First-principles data

| Crystal | Case | Method | Remark | Si 2p XPS chemical shift from the mean binding energy inside the defect-free silicon [eV] |
|---|---|---|---|---|
| nitrided SiO2 on (001) silicon | Si atom (bonded to 3 O at 1.61 to 1.63 Å and 1 Se at 2.22 Å; bonded to the added Se; 1.7 Å into the amorphous SiO2 from the interface) at an N dangling bond (backed by two Si) with Se in place of the N (charge 0; 2.1 Å into the amorphous SiO2 from the interface) in a stack | r2SCAN ΔSCF on HSE06 geometries | atoms' shifts narrowly missed their lab check; one small model of the interface; the frozen core made Si's shifts 12% too large in test molecules; includes this model's interface dipole | 3.44 |